Calculated properties

formula & theory & zero-point energy change on adsorption [eV] & net Bader charge on the adsorbate [e] & work function change on adsorption (one adsorbate per 1.29 nm²) [eV] & highest harmonic wavenumber of the adsorbate [cm-1] \\
\hline
HCHO adsorbed on Pt(111) & rev-vdW-DF2 & 0.09 & -0.30 & -0.29 & 3005 \\